* CuZrTe2 (space group P2_1/m): r2SCAN+rVV10 Cu 3d electron count per atom (filled states) 9.8, occupied Cu 3d band centre relative to E_F -3.11 eV, Zr 4d electron count per atom (filled states) 3.1, occupied Zr 4d band centre relative to E_F -2.51 eV, Te 5s electron count per atom (filled states) 1.8, occupied Te 5s band centre relative to E_F -11.89 eV